Within r2SCAN+rVV10, amorphous Si89Ge11 oxide (remark: a learned potential made the glass) is found to have a harmonic heat capacity (100 K) of 0.250 J/(g K), a harmonic heat capacity (150 K) of 0.390 J/(g K), a harmonic heat capacity (200 K) of 0.508 J/(g K), a harmonic heat capacity (250 K) of 0.607 J/(g K), a harmonic heat capacity (300 K) of 0.690 J/(g K) and a harmonic heat capacity (400 K) of 0.818 J/(g K).

melt-quenched amorphous Si–O–Pb (19.4 at.% Si, 59.7 at.% O and 21 at.% Pb) was studied in r2SCAN+rVV10 (remark: a learned potential made the glass), where its harmonic heat capacity (100 K) equals 0.158 J/(g K), its harmonic heat capacity (150 K) equals 0.209 J/(g K), its harmonic heat capacity (200 K) equals 0.248 J/(g K), its harmonic heat capacity (250 K) equals 0.280 J/(g K), its harmonic heat capacity (300 K) equals 0.305 J/(g K) and its harmonic heat capacity (400 K) equals 0.341 J/(g K).

melt-quenched amorphous Al–Si–Y–O (17 at.% Al, 11.3 at.% Si, 9.4 at.% Y and 62.3 at.% O) was studied in r2SCAN+rVV10 (remark: a learned potential made the glass), where its harmonic heat capacity (100 K) equals 0.224 J/(g K), its harmonic heat capacity (150 K) equals 0.358 J/(g K), its harmonic heat capacity (200 K) equals 0.469 J/(g K), its harmonic heat capacity (250 K) equals 0.559 J/(g K), its harmonic heat capacity (300 K) equals 0.630 J/(g K) and its harmonic heat capacity (400 K) equals 0.731 J/(g K).

melt-quenched amorphous Si–K–P–O (18.9 at.% Si, 11.3 at.% K, 7.5 at.% P and 62.3 at.% O) was studied in r2SCAN+rVV10 (remark: a learned potential made the glass), where its harmonic heat capacity (500 K) equals 0.915 J/(g K) and its harmonic heat capacity (600 K) equals 0.967 J/(g K).

melt-quenched amorphous Ta–Al–O (27.5 at.% Ta, 1.4 at.% Al and 71 at.% O) was studied in r2SCAN+rVV10 (remark: a learned potential made the glass), where its harmonic heat capacity (500 K) equals 0.355 J/(g K) and its harmonic heat capacity (600 K) equals 0.368 J/(g K).

Within r2SCAN+rVV10, melt-quenched amorphous Al–Sc–O (30 at.% Al, 10 at.% Sc and 60 at.% O) (remark: a learned potential made the glass) is found to have a harmonic heat capacity (100 K) of 0.225 J/(g K), a harmonic heat capacity (150 K) of 0.394 J/(g K), a harmonic heat capacity (200 K) of 0.541 J/(g K), a harmonic heat capacity (250 K) of 0.659 J/(g K), a harmonic heat capacity (300 K) of 0.751 J/(g K) and a harmonic heat capacity (400 K) of 0.876 J/(g K).

amorphous Si64C26N10 at 2.417 g/cm³ was studied in r2SCAN+rVV10 (remark: a learned potential made the glass), where its harmonic heat capacity (500 K) equals 0.936 J/(g K) and its harmonic heat capacity (600 K) equals 0.982 J/(g K).

Within r2SCAN+rVV10, melt-quenched amorphous GeAsSe (atomic ratio Ge:As:Se = 46:18:36) (remark: a learned potential made the glass) is found to have a harmonic heat capacity (100 K) of 0.223 J/(g K), a harmonic heat capacity (150 K) of 0.271 J/(g K), a harmonic heat capacity (200 K) of 0.294 J/(g K), a harmonic heat capacity (250 K) of 0.306 J/(g K), a harmonic heat capacity (300 K) of 0.313 J/(g K) and a harmonic heat capacity (400 K) of 0.321 J/(g K).